Computed values

HfS2 (P-3m1) with 4.17% of the Hf sites occupied by V (6.2×10²⁰ cm⁻³), bulk layered material, ordered neutral dopants, lattice constants fixed at pristine r2SCAN+rVV10 values, SOC neglected | LAK on r²SCAN+rVV10 geometries (remark: not checked against measurements) | theoretical mean position of the lowest majority-spin V d level in the band gap above the VBM: 0.14 eV | theoretical bottom of the lowest majority-spin V d level in the gap (above the valence band edge): 0.08 eV | theoretical top of the lowest majority-spin V d level in the gap above the valence band edge: 0.20 eV | occupation of the lowest majority-spin V d level in the band gap: 51 % | share on V of the lowest majority-spin V d level in the gap: 71 %